First-principles data

With PBE0, we obtain for rubidium hexafluorozirconate (P-3m1) a calculated E_gap of 10.00 eV.
Calculations on As2Fe2Li (P4mm) with hybrid DFT (HSE06) yield a calculated E_gap of 0.00 eV.
With DFT (r2SCAN), we obtain for Pt2ZnZr (Fm-3m) a calculated E_gap of 0.00 eV.
With r²SCAN+rVV10, we obtain for FeMnO6Pb2 (I4mm) a calculated E_gap of 0.00 eV.
With hybrid DFT (HSE06), we obtain for GaI6Ir (F222) a calculated E_gap of 1.60 eV.
With DD-RSH-CAM with spin-orbit coupling, we obtain for Cs2K3AgAs2 (R-3m) a calculated E_gap of 1.87 eV.
With HSEsol, we obtain for Ba2AgSb (Fm-3m) a calculated E_gap of 0.44 eV.
In experiments on Mg2CoH5 (P4/nmm), the band gap is 2.0 eV (empty Mg p-states to valence band edge, X-ray absorption and emission). With GW (G₀W₀@HSE06), we obtain for magnesium cobalt hydride (I4mm) (start: HSE06) a calculated E_gap of 1.49 eV.
With hybrid DFT (HSE06), we obtain for Na2BeF4 (P-3m1) a calculated E_gap of 8.79 eV.
With DFT (r2SCAN), we obtain for potassium tellurate (Fd-3m) a calculated E_gap of 3.36 eV.
Calculations on LuBi2O4Br (P4/mmm) with hybrid DFT (HSE06) yield a calculated E_gap of 2.32 eV.
With hybrid DFT (HSE06), we obtain for ordered AuI0.75Cl0.25 (Cmm2) a calculated E_gap of 2.12 eV.
Calculations on PbHfWO6 (Pc) with hybrid DFT (HSE06) yield a calculated E_gap of 3.81 eV.
Calculations on AuNa2RbS2 (C2/m) with hybrid DFT (HSE06) yield a calculated E_gap of 3.16 eV.
With G0W0 with spin-orbit coupling, we obtain for P2S8Sr3 (R-3m) a calculated E_gap of 3.15 eV.
Calculations on In2P4Sr3 (Pnnm) (start: r²SCAN) with GW (G₀W₀@r²SCAN) yield a calculated E_gap of 1.52 eV.